Crystal  Symmetry  Case  expt.  Theory  Calculated bandgap energy [eV]
half-Heusler NiLuSb  -  -  -  PBE  0.2
MgCd5Se3Te3  P3m1  -1% uniaxial strain along [0001]  -  HSE06@PBE  1.1
B2 AuLu  -  -  band gap 0 eV (CsCl type, a metal, no gap)  LDA  0.0
Al₃PAs₂  P3m1  (11-20) biaxial strain, ε = +1.5%  -  HSE06@PBE  2.0
Al₃In₂P₂As₃  R3m  -  -  optB86b-vdW  0.9
TlSbPBr  R3m  (0001) biaxial strain, ε = +1.6%  -  PBEsol  0.0
H2FeO2  -  sheet  -  WC  0.0
GaAlN2  Cm  -  -  r²SCAN  3.3
GeSnI₄  -  2D sheet, +1.5% in-plane biaxial strain  -  PBE  1.8
Ga3Al2P5  R3m  -  -  PBE  1.6
BeSO4  I-4  -  -  PBEsol  7.0
MoNi  P4/mmm  -  -  SCAN  0.0
Pb₄CdS₅  P-6m2  -  -  PBEsol  0.2
Ga₂NP  R3m  -1.6% uniaxial strain parallel to [0001]  -  PBE  0.0
Zn₆SeTe₅  P3m1  -1% uniaxial strain parallel to [1-100]  -  PBEsol  0.6
cubic CaKF₃  -  -  CaKF3 (Pnma): band gap 10.86 eV  GW (G₀W₀@PBE)  9.8
MnFeNi6  P4/mmm  +3% uniaxial strain along [001], other dimensions held  -  LDA  0.0
GaY2BN4  Pmm2  -  -  LDA  0.4
HfSi₇C₈  P3m1  -  -  HSE06@PBE  1.8
BAl₂N₃  P3m1  at 6 GPa  -  PBEsol  3.0
HfTi3MoN5  R3m  -  -  PBEsol  0.0
Fe₂O₃  R-3c  +1% uniaxial strain parallel to [1-100]  unstrained Fe2O3 (hematite, R-3c): band gap 2.2 eV  PBE  0.0
GaRbF₄  I-4m2  -  -  HSE06@PBE  7.6
InAlO3  Pm-3m  on the lattice of LaAlO3  -  revTPSS  0.0
TiMoS₃Te  P3m1  -  -  PBE+D3(BJ)  0.0
Zr₂CaBaO₆  I-42m  -  -  HSE06@PBE  5.6
AgNi₃N  Pm-3m  -  -  HSE03  0.0
Al₆Cu₃IrRu₄  Amm2  (001) biaxial strain, ε = +1.5%  -  vdW-DF  0.0
ZnPt₃O₆  Cmmm  -  -  HSE06@PBE  1.3
layered hexagonal AlN  -  P63/mmc symmetry prior to optimization  AlN (hexagonal, P63mc): band gap 6.0 eV  GW (G₀W₀@PBE)  4.9
Ga₂In₂SSe₃  P3m1  +1.5% uniaxial strain parallel to [1-100]  -  r2SCAN+D4  0.8
cubic perovskite AlYO₃  -  -  -  PBE0  5.1